Calculated properties

[PBEsol] 4H-SiC, +0.5% (10-10) biaxial strain: strain-induced change in total energy = 0.662 meV atom⁻¹, mean in-plane normal stress in the tension-positive convention = 2.701 GPa
[r2SCAN] MgCd3Hg2Te6 (P3m1, no. 156), uniaxial strain ε = +3.6% along [1-100]: strain-induced change in total energy = 5.416 meV atom⁻¹, stress along the uniaxial loading direction (positive for tension) = 1.405 GPa